amorphous InGaZnO4, O atom (bonded to 3 In and 1 Zn; to 4 In without the defect; 3.52 Å from the defect) at an O vacancy (charge +2; the missing O was bonded to 2 In and 2 Zn; nearest metals Zn at 2.0 Å, In at 2.2 Å, In at 2.5 Å, Zn at 2.6 Å and Ga at 3.1 Å) | r2SCAN (remark: not checked against measurements; a learned potential made the glass; includes a lasting rearrangement of the glass; without the cell's charged background, about 0.2 eV higher per unit of positive charge; with the core hole its sign may differ) | initial-state O 1s core-level shift (CLS) from the mean O binding energy in the defect-free film -0.17 eV | initial-state contribution to the O 1s binding energy shift, referenced to the same atom with no defect present -0.17 eV
the gas-phase dissociation 1-C4F8 → CF2CFCF2CF2 + F, parent molecule: octafluoro-1-butene | ωB97M-V//ωB97X-D3(BJ) (remark: not checked against measurements) | D_0 5.38 eV
atomic oxygen overlayer on the ruthenium (10-11) surface, 0.93 nm² of surface per periodic cell | RPBE//rev-vdW-DF2 | E_f per adsorbate at 1.1 nm⁻² (average, referenced to O2(g)) -2.69 eV | E_f per adsorbate at 4.3 nm⁻² (average, referenced to O2(g)) -2.60 eV | E_f per adsorbate at 7.6 nm⁻² (average, referenced to O2(g)) -2.41 eV | E_f per adsorbate at 9.7 nm⁻² (average, referenced to O2(g)) -2.19 eV | E_f per adsorbate at 11.9 nm⁻² (average, referenced to O2(g)) -1.96 eV | E_f per adsorbate at 15.1 nm⁻² (average, referenced to O2(g)) -1.67 eV
atomic H adsorbed on Si(111), with one OH on each top Si atom, adsorbate loading of 0.87 per nm² | HSE06-D3//r2SCAN+rVV10 (remark: not checked against measurements; an idealized termination; a bond of the surface opens) | binding energy to the surface (negative if bound) -1.06 eV | adsorption energy relative to ½ H2 1.21 eV
amorphous Si3N4 surface with 4.3 NH2 nm⁻² and 4.3 NH nm⁻², reaction [C6H5S]* + Ru(tmm)(CO)3 → [C6H5S]Ru(tmm)(CO)2* + CO (Ru(tmm)(CO)3 = tricarbonyl(trimethylenemethane)ruthenium) at a full inhibitor layer of benzenethiol (bound by PhSH + NH2* → C6H5S* + NH3; 3.4 per nm²), less one molecule per cell,, in-plane cell area 1.16 nm², pressure of the gas 10 Pa | transition-state theory on ωB97M-V//r2SCAN+rVV10 (remark: not checked against measurements; its edge-sharing tetrahedra may be unusually reactive; no saddle was found; one patch of a glass that a learned potential made; the products lie above the transition state; the slab has a lower form; with estimated vibrations) | log10 of the site-normalised net rate (s⁻¹) at 150 °C, parallel reactions not considered -15.4 | log10 of the site-normalised net rate (s⁻¹) at 250 °C, parallel reactions not considered -12.2 | log10 of the site-normalised net rate (s⁻¹) at 350 °C, parallel reactions not considered -10.1
an isolated pair of neutral V and Zr atoms, lowest electronic state found, head-on collision, by centre-of-mass energy | scalar-relativistic LDA (remark: not checked against measurements) | classical turning point at 1 eV 1.526 Å | classical turning point at 3 eV 1.483 Å | classical turning point at 10 eV 1.378 Å | classical turning point at 30 eV 1.224 Å | classical turning point at 100 eV 1.007 Å | classical turning point at 300 eV 0.798 Å
gas-phase reaction MoCl5 + SiH4 → MoHCl4 + SiH3Cl | PBE0-D3(BJ) (remark: not checked against measurements) | H_TS − ΣH(separated reactants) at 298 K, one step 46.5 kJ mol⁻¹ | Eyring activation entropy of one step at 298 K and 1 bar, with separated reactants as reference -139 J/(mol K)
the aqueous equilibrium [NbO(O2)(OH)2(H2O)2]⁻ ⇌ [NbO(O2)(OH)3(H2O)]²⁻ + H⁺, ligand, in any protonation state: peroxide | ωB97M-V/SMD//B3LYP-D4 with 12 explicit outer waters plus a DLPNO-CCSD(T) correction found without them (remark: the same calculation in ωB97M-V/SMD missed its lab check; the method's mean absolute error on like measurements is 1.9 log units) | acid dissociation constant (pKa) at 25 °C 10.6
α-Al2O3, hydrogen–oxygen complex (H_i–O_i), q = -1 | r2SCAN | Bader charge of one O atom 2.5 Å from the defect center -1.61 e | Bader charge of one Al atom 2.6 Å from the defect center 2.50 e | Bader charge of one O atom 2.9 Å from the defect center -1.66 e | Bader charge of one Al atom 2.9 Å from the defect center 2.51 e | Bader charge of one O atom 3.0 Å from the defect center -1.67 e | Bader charge of one O atom 3.1 Å from the defect center -1.66 e
bcc Ta, diffusion of the Sn_Ta-Va_Ta complex, path: the lowest for long-range travel | PBEsol (remark: a rival form or path lies close; this method missed its lab check) | lowest eigenvalue of the saddle-point elastic dipole tensor relative to the orientation-averaged ground state (positive for lattice expansion) -4.2 eV | intermediate principal value of the saddle-point elastic dipole tensor relative to the orientation-averaged ground state (positive = expansive) 2.7 eV | highest principal value of the activation elastic dipole tensor (saddle point minus orientation-averaged ground state, positive for expansion) 2.8 eV
TaN [P-6m2, no. 187], interstitial oxygen atom (O_i), most favorable position, O surrounded by 3 Ta and 6 N atoms, supplied by H2O decomposition with H2 evolution | r2SCAN (remark: not checked against measurements) | solution energy without ZPE correction 2.60 eV | dissolution energy including zero-point vibrational energy 2.43 eV
OH-terminated amorphous SiO2 (4.1 OH nm⁻²), N atom (in a molecule with no bond to the surface; bonded to 2 C and Ta; accepting an H bond from O) of intact adsorbed Ta(NMe2)5, coverage = 0.69/nm2 | HSE06 ΔSCF on r2SCAN+rVV10 geometries (remark: not checked against measurements; one small patch, and a learned potential made the glass; the surface is metastable, as it has a lower form; at best metastable, as a reacted form is lower) | core-level N 1s binding-energy shift (relative to N bonded to 2 C and Ta in gaseous Ta(NMe2)5, 1.45, 1.45 and 1.98 Å from its heavy neighbours) 0.39 eV
gas-phase Au-atom loss from the Au(C2H4)⁺ cation to form C2H4⁺ | ωB97M-V//ωB97X-D3(BJ) (remark: not checked against measurements) | ΔE_diss(0 K) 4.03 eV
(10-10)-oriented AlN with a clean surface, etch step *NH2 + *NH → *N + NH3(g) (NH3 forming from NH2 and a neighbouring NH; once the site has reacted with 3 HF), simulation cell with a 0.93 nm² cross-section parallel to the surface | HSE06-D3(BJ)//r2SCAN+rVV10 (remark: not checked against measurements; the initial surface may have a lower form) | E_a 3.22 eV | backward barrier from the adsorbed product state 0.36 eV
gaseous Fe(C4H6)(CO)2, name: (butadiene)dicarbonyliron | B2GP-PLYP-D3(BJ)//ωB97X-D3(BJ) (remark: a ground state's spin is unsure; spin-contaminated) | singlet–triplet electronic energy gap (E_S − E_T) -0.87 eV
amorphous HfO2 with 6.7 OH per nm², C atom (bonded to O and 2 C; one of 2 alike) of intact adsorbed acetylacetone (enol), coverage 0.84 per nm² | r2SCAN ΔSCF on r2SCAN+rVV10 geometries (remark: its lab check passed, but had no case like this; one small patch, and a learned potential made the glass; less sure, as electrons probably drifted into a level that the hole pulls down) | C 1s binding energy (referenced to the vacuum level of the adsorbate-free surface, calibrated to one measured line) 292.30 eV
two-atom system of uncharged Y and Ag in free space, unrestricted formalism, lowest electronic state obtained | scalar-relativistic r2SCAN | net number of unpaired spins at a separation of 0.3 Å 2 | net number of unpaired spins at a separation of 0.35 Å 2 | net number of unpaired spins at a separation of 0.45 Å 2 | net number of unpaired spins at a separation of 0.6 Å 4 | net number of unpaired spins at a separation of 0.7 Å 2 | net number of unpaired spins at a separation of 0.8 Å 2
the aqueous cleavage of the Si-Ge bond of SiH2(GeH3)-GeH3 (a cluster model of SiGe) by HF2⁻, 3 further explicit waters, etchant at 1 mol/L, associative path | ωB97M-V/SMD//B3LYP-D4 (remark: this method missed its lab check) | electronic energy of the fourth transition state relative to the separated reactants (2 H transfers) 22.0 kJ/mol | E_el(product complex) − E_el(separated reactants) -105.8 kJ mol⁻¹
zincite (ZnO), copper–vacancy complex (Cu_Zn–Va_O), +2 charge state, S = 1/2, symmetry close to Cs | r2SCAN on HSE06 geometries | total copper spin population 0.62 electrons | total oxygen spin population 0.35 electrons | total zinc spin population 0.03 electrons
an isolated pair of neutral O and Hg atoms, lowest electronic state found, head-on collision, by centre-of-mass energy | scalar-relativistic Hartree-Fock (remark: not checked against measurements) | classical turning point at 1 eV 1.956 Å | classical turning point at 3 eV 1.687 Å | classical turning point at 10 eV 1.415 Å | classical turning point at 30 eV 1.182 Å | classical turning point at 100 eV 0.929 Å | classical turning point at 300 eV 0.708 Å
O-precovered Mo(110) (6.2 O per nm²) with adsorbed HF, 1.12 nm² of surface per periodic cell | rev-vdW-DF2 | adsorbate net charge from Bader charge analysis -0.05 e | adsorption-induced work function change 0.03 eV | highest-frequency harmonic mode of the adsorbate 2345 cm⁻¹
an interstitial N2 molecule in amorphous Ga-Zn oxide (Ga:Zn = 1:1), at a site beside a void where it rests at charge 0 as an N2 molecule, with N bonded to no metal, and N bonded to no metal, Fermi level at the conduction band minimum, against N2 gas | HSE06 (remark: a learned potential made the glass; not checked against measurements; without dispersion; one site in one model) | defect formation energy E^f[X^q] for q = 0 1.46 eV
wurtzite-type Zn0.67Mg0.33O substituted with lithium on 8.33% of the cation sites and compensating oxygen vacancies on 4.17% of the oxygen sites, zero stress, one Zn28Mg16Li4O46 special quasirandom structure (SQS) | r2SCAN (remark: not checked against measurements) | electromechanical coupling factor kt² 14.1 %
anatase TiO2, (100) film at 0% biaxial strain, space group I41/amd, the ideal anatase cell's axes, single domain at 0 K and fixed strain | LDA (remark: the same calculation in r2SCAN+rVV10 missed its lab check) | large-signal ε_r (E ⊥ film plane, ±1 MV/cm) 53.0 | field-induced polarization perpendicular to the film at 1 MV/cm 4.61 μC/cm² | dielectric energy storage density under a field of 1 MV/cm perpendicular to the film 2.29 J/cm³